Compound  Space group  System  Functional  Remark  Result
overlayer of NH on the Si-terminated hexagonal MoSi₂(101̄1) surface  -  simulation cell of 1.07 nm² in the surface plane  r²SCAN+rVV10//rev-vdW-DF2  not checked against measurements  mean formation energy per adsorbate (0.9 per nm², against NH3(g) and H2(g)) -0.64 eV; mean formation energy per adsorbate (5.6 per nm², against NH3(g) and H2(g)) -0.74 eV; mean formation energy per adsorbate (7.5 per nm², against NH3(g) and H2(g)) -0.74 eV; mean formation energy per adsorbate (9.4 per nm², against NH3(g) and H2(g)) -0.72 eV; mean formation energy per adsorbate (11.2 per nm², against NH3(g) and H2(g)) -0.64 eV
InGaZnO₄ (amorphous, low density, 5.53 g/cm³)  -  Ga atom (bonded to 4 O; 2.33 Å from the defect) at an O vacancy (charge +2; the missing O was bonded to 1 Ga and 2 Zn; nearest metals Zn at 2.3 Å, Ga at 2.3 Å, Ga at 3.0 Å, Zn at 3.2 Å and Ga at 3.8 Å)  HSE06 on r²SCAN geometries  such values missed their lab check; a learned potential made the glass; includes a lasting rearrangement of the glass  quadrupole coupling C_Q of ⁷¹Ga 30.6 MHz
amorphous indium gallium zinc oxide with an atomic ratio of In:Ga:Zn = 2:3:1  -  Ga atom (bonded to 4 O at 1.80 to 1.90 Å) (the lower in coupling of 2 such), defect-free, melt-quenched sample 1  LAK on r²SCAN geometries  such values missed their lab check; a learned potential made the glass  quadrupole coupling C_Q of ⁷¹Ga -19.5 MHz
non-polar orthorhombic (Pbcn) HfO2 with La on 6.25% of the cation sites and compensating vacancies on 1.56% of the O sites, with the dopants filling adjacent cation planes in turn, normal to the polar phase's c axis  -  variable-cell relaxation to zero stress, Hf₃₀La₂O₆₃ supercell  r²SCAN+rVV10  not checked against measurements  energy relative to the polar Pca21 phase 61.8 meV per formula unit
reaction TiCl4* + Si* → TiCl3* + SiCl* on Si-terminated C49-TiSi2(021) (axes a < c < b)  -  -  r²SCAN+rVV10//rev-vdW-DF2  this method puts whole depositions too far uphill; the surface itself rearranges  reaction energy (each species adsorbed separately) -1.34 eV
beta-Ga₂O₃  C2/m  Mg_Ga defect, Wyckoff position 4i, 6-fold coordinated by O, average bond length 2.00 Å  DD-RSH-CAM  a lower state may be missing; this method missed its lab check on levels  zero phonon line (electron capture at charge 0) 3.60 eV; relaxation energy (electron capture at charge 0) 1.52 eV; mean phonon energy (electron capture at charge 0) 53 meV; lower bound on the Huang Rhys factor (electron capture at charge 0) 28.7; classical barrier to nonradiative capture (electron capture at charge 0) 0.71 eV; emission peak if radiative (electron capture at charge 0) 2.08 eV
single Mg interstitial in amorphous SiO₂ containing one OH group for every six Si atoms  -  charge state 0, averaged over the lowest-energy site in each cell  r²SCAN+rVV10 on r²SCAN geometries  not checked against measurements; the glass is a bond-switching model  solution energy (against bulk Mg) -0.89 eV; solution energy (against a free Mg atom) -2.70 eV
amorphous indium gallium zinc oxide with an atomic ratio of In:Ga:Zn = 1:1:2  -  O atom (neighbours Ga at 1.84 Å (which has 4 O), Zn at 1.91 Å (4 O), In at 2.12 Å (5 O)), defect-free quenched configuration #3, spectral broadening 1 eV, measured ZnO peak used as the energy calibration standard  LAK with a full core hole on r²SCAN geometries  such values missed their lab check; a learned potential made the glass  onset of the O K-edge absorption (where the cross-section reaches 0.25 Mb) 532.15 eV; centroid of the O K-edge absorption (over 528 to 548 eV) 538.64 eV; peak energy of the O K-edge absorption (1st of 2 peaks) 533.8 eV; peak energy of the O K-edge absorption (2nd of 2 peaks) 538.5 eV
MoO2Cl2 adsorbed on Mo(110) precovered with 7.1 CH3 per nm²  -  1.12 nm² cell  rev-vdW-DF2  -  net Bader charge on the adsorbate -2.22 e; work function change on adsorption 0.94 eV; highest harmonic wavenumber of the adsorbate 551 cm-1
bare Ru(0001) surface  -  reaction acetone → C3H5O* + H* (by C-H scission), lateral cell area: 1.01 nm²  r²SCAN+rVV10  -  C-H distance at the transition state (a bond that the reaction breaks) 1.39 Å; lower bound on the transition state's imaginary frequency 645 cm-1; zero-point correction to the transition-state energy (relative to the separated reactants) -0.14 eV
amorphous indium gallium zinc oxide with an atomic ratio of In:Ga:Zn = 4:2:3  -  In atom (bonded to 6 O; 2.71 Å from the defect) at interstitial H (charge +1; as a hydroxyl; nearest metals Zn at 2.4 Å, Zn at 2.5 Å, Ga at 2.6 Å, In at 2.7 Å and In at 2.8 Å)  r2SCAN meta-GGA  not checked against measurements; a learned potential made the glass; without the cell's charged background, about 0.2 eV higher per unit of positive charge; with the core hole its sign may differ  initial-state In 1s binding-energy shift (relative to its element's mean in the defect-free film) -0.10 eV; initial-state In 1s binding-energy shift (relative to the same atom without the defect) 0.12 eV
β-Si₃N₄  -  RTA, 300 K  HSE06 (partly with r²SCAN force constants) + Boltzmann transport (3- and 4-phonon and isotope scattering)  this method makes the pure crystal's conductivity far too high  phonon frequency (below which 10% of the heat is carried) 1.9 THz; phonon frequency (below which 50% of the heat is carried) 5.2 THz; phonon frequency (below which 90% of the heat is carried) 11 THz
P on the Al sublattice at the Σ5 (210)[001] symmetric tilt GB of Cu3Au-type Al₃Sc  -  1.12 nm² per solute atom  RPBE  not checked against measurements  Rice-Wang change in the work of separation per solute atom (negative if embrittling) (solute left where the cleavage finds it) -0.35 eV
the aqueous cleavage of the Si-O bond of Si(OH)2-O in the ring Si(OH)2O(Si(OH)2O) (a cluster model of strained SiO2) by acid hydrolysis with H3O⁺  -  3 further explicit waters, etchant at 1 mol/L, associative path  PBE0-D3(BJ)/SMD//B3LYP-D4  this method missed its lab check; the vibrations don't confirm a saddle; probably too high, as the hydronium must stay beside the bond  Gibbs energy of the second transition state relative to the separated reactants (Si-O breaks and 2 H transfers, 25 °C) 45.3 kJ/mol
CaTiO₃ (perovskite, 8 f.u. cell, 4 La in place of Ca, 4 Al in place of Ti)  -  single SQS, zero stress, space group P1  r²SCAN+rVV10  not checked against measurements  mean bond length of Ca 2.554 Å; shortest bond of Ca 2.397 Å; effective coordination number of Ca 9; largest displacement of Ca from its ideal site 0.21 Å; mean bond length of La 2.603 Å; shortest bond of La 2.403 Å
amorphous Ga-Zn oxide (Ga:Zn = 1:5)  -  O atom (bonded to 1 Ga and 3 Zn; 3.22 Å from the defect) at interstitial H (charge +1; as a hydroxyl; nearest metals Zn at 2.4 Å, Zn at 2.5 Å, Zn at 2.5 Å, Zn at 2.6 Å and Zn at 2.6 Å)  LAK on r²SCAN geometries  such values missed their lab check; a learned potential made the glass; the sign means little, as η is near 1  quadrupole coupling C_Q of ¹⁷O -1.93 MHz
(101) surface of α-cristobalite SiO₂ with a single-silanol density of 4.9 nm⁻²  -  Ta atom (in Cl4Ta; bonded to 4 Cl, and to 2 O of the surface) of the adsorbed product of the step O-H* + TaCl5 → O-TaCl4* + HCl, adsorbed at an areal density of 0.61/nm²  r²SCAN on r²SCAN+rVV10 geometries  the product may have lower forms  Bader charge of Ta (ground state) 2.66 e; Bader charge of Ta (with the core hole, counting its charge) 2.40 e; adsorbate's gain of Bader electrons with the core hole (which overstates the charge transfer) 0.35
amorphous In-Ga-Zn oxide (In:Ga:Zn = 2:1:1)  -  O atom (bonded to 1 In and 2 Zn at 1.92 to 2.05 Å), defect-free, quenched sample 5  LAK on r²SCAN geometries  such values missed their lab check; a learned potential made the glass; the sign means little, as η is near 1  quadrupole coupling C_Q of ¹⁷O 4.42 MHz
isolated system of one neutral scandium atom and one neutral tantalum atom  -  lowest-lying state found, unrestricted orbitals  scalar-relativistic r²SCAN  -  expectation value of S² (2.2 Å apart) 2.06
4H-SiC  P6₃mc  Naᵢ defect, 4H, q = +1, without phonon-carrier scattering, n_def = 1×10²⁰ cm⁻³  PBEsol (partly with r²SCAN force constants) + T-matrix and Boltzmann transport  the same calculation in r2SCAN missed its lab check on dopants that give free carriers; the defect's scattering is probably a little low; from a small supercell, whose images affect the defect strongly  mean phonon-defect scattering rate from the force-constant change alone (2 THz) 0.061 ns⁻¹; mean phonon-defect scattering rate from the force-constant change alone (3 THz) 0.33 ns⁻¹; mean phonon-defect scattering rate from the force-constant change alone (4 THz) 1.1 ns⁻¹; mean phonon-defect scattering rate from the force-constant change alone (6 THz) 6.6 ns⁻¹; mean phonon-defect scattering rate from the force-constant change alone (8 THz) 48 ns⁻¹; mean phonon-defect scattering rate from the force-constant change alone (12 THz) 120 ns⁻¹
O-covered Ir(111) (0.25 ML, fcc sites, 2×2)  -  C atom (bonded to 3 H and Pt; 4.3 Å above the adsorbate-free surface's top heavy atom; one of 2 alike) of intact adsorbed Pt(MeCp)Me3, adsorbed at an areal density of 0.98/nm²  PBEsol ΔSCF on r²SCAN+rVV10 geometries  not checked against measurements; a charge-transfer final state, so the main line may lie higher  core-level C 1s binding-energy shift (relative to C bonded to 3 H and Pt in gaseous Pt(MeCp)Me3, after adding the adsorbate-free surface's work function) 0.40 eV
aqueous Si(CH₂SiH₃)(OH)₂-NHSiH₃ + HF₂⁻ reaction (Si–N cleavage, SiCN cluster model)  -  1 M etchant, 3 more waters treated explicitly, associative channel  ωB97M-V/SMD//B3LYP-D4  this method missed its lab check; in ωB97M-V/SMD it lies below a neighboring minimum, so is no barrier from that side  Gibbs energy of the second transition state relative to the separated reactants (Si-N breaks, 25 °C) -2.6 kJ/mol
Li2PtIn  F-43m  r2SCAN structure  r2SCAN meta-GGA  -  mean Fermi velocity 10.0 ×10⁵ m/s
gas-phase reaction SiMe3(NEtMe) → SiHMe3 + MeN=CHMe  -  -  ωB97M(2)//PBE0-D3(BJ)  not checked against measurements  activation enthalpy at 298 K (one step) 326.8 kJ/mol